amorphous InGaZnO4, In atom (bonded to 5 O at 2.07 to 2.34 Å), defect-free, quenched sample 8; r²SCAN (remark: such values missed their lab check, which had only other elements; a learned potential made the glass); ¹¹⁵In quadrupolar coupling constant C_Q 256 MHz; quadrupolar asymmetry parameter ηQ 0.21